DFT results

alpha-quartz SiO<sub>2</sub> [P3<sub>2</sub>21], N<sub>O</sub>–Ga<sub>Si</sub>, most stable geometry for each charge state by HSE06 (remark: depends on the cell's size; its two charges lie on unlike sites or axes; not checked against measurements) -> pressure coefficient of the transition level's height above the valence band (+1/0) 131 meV/GPa, pressure coefficient of the transition level's depth below the conduction band (+1/0) -26 meV/GPa
bare wurtzite ZnO(10-10), ligand transfer O* + TaF5 → O-TaF4* + F*, which hands F to a top Zn atom (originally bonded to 3 O), 1.34 nm² cell by r2SCAN+rVV10 (remark: the saddle may be that of another motion) -> F-Zn distance at the transition state (a bond that the reaction forms) 1.91 Å, Ta-O distance at the transition state (a bond that the reaction forms) 2.04 Å, Ta-F distance at the transition state (a bond that the reaction breaks) 3.36 Å, lower bound on the transition state's imaginary frequency 26 cm-1
amorphous In-Ga-Zn-O (In:Ga:Zn = 10:1:1), O atom (bonded to 2 In and 1 Ga; 2.85 Å from the defect) at an O vacancy holding one H (charge +1; as H on metal; the missing O was bonded to 3 In and 1 Ga; nearest metals Ga at 1.9 Å, In at 2.3 Å, In at 2.5 Å, In at 2.8 Å and In at 3.5 Å) by HSE06 on r2SCAN geometries (remark: such values missed their lab check; a learned potential made the glass) -> quadrupole coupling C_Q of ¹⁷O 5.32 MHz
freestanding Hf<sub>0.5</sub>Zr<sub>0.5</sub>O<sub>2</sub> membrane with (101) faces and 6 cation layers, derived from the tetragonal P42/nmc polymorph, indexed on a 3.6 × 3.6 × 5.2 Å cell, Hf and Zr in alternate planes, bare, 1 Ca for Hf and 1 O vacancy per 45 Å² cell, dopants in the second cation layer by PBEsol on r2SCAN+rVV10 geometries (remark: the same calculation in r2SCAN+rVV10 missed its lab check; the doped film is only metastable; the doped film is only metastable with the dopants in the middle; includes a rearrangement of a face with the dopants in the middle) -> segregation energy from the film's middle (negative if favorable) -0.823 eV per Ca
bare Cu(100), ordered monolayer of the sulfonic acid C6H6O3S (R-SO3H → RSO3* + ½ H2, R = phenyl), 3.94 molecules per nm², 2 per cell by BEEF-vdW on rev-vdW-DF2 geometries (remark: not checked against measurements) -> reaction energy per molecule (from the uncoated surface and the gas, negative if favourable) -1.33 eV, work function of the uncoated surface 4.74 eV
a parallel bilayer of GaSe sliding from AbbA BccB to AbbA CaaC stacking, under a vertical pressure of 4 GPa, sites lettered from the bottom, anions in capitals by r2SCAN+rVV10 (remark: not checked against measurements) -> lattice constant (fixed at the lone layer's) 3.751 Å, change in the electrostatic potential step (vacuum above minus below) 88.4 mV, switchable 2D polarization (half the magnitude of the change in the vertical dipole per area) 0.391 pC/m, sliding barrier 46.86 meV per unit cell, sliding barrier per area 3.846 meV/Å², 2D elastic constant C11 of one layer 84.3 N/m
the reaction SiH3N(CH3)2* → N(CH3)2* + SiH3* on Si-terminated tetragonal WSi2(112) precovered with 4.0 N(CH3)2 per nm², 1.24 nm² cell by rev-vdW-DF2 (remark: this method missed its lab check on clean surfaces' barriers; only an estimate, as no saddle converged; it binds differently on the clean surface) -> energy of the transition state less that on the clean surface, both relative to the gas 2.04 eV
clean Ir(111) surface, band of the symmetric Ir-O stretch of OH bonded to two Ir (one mode per cell) at the reacting site before the step OH* → O* + H* (earlier: OH is adsorbed alone), slab model with a cell area of 1.0 nm² by rev-vdW-DF2 -> mean length of the stretching bonds 2.157 Å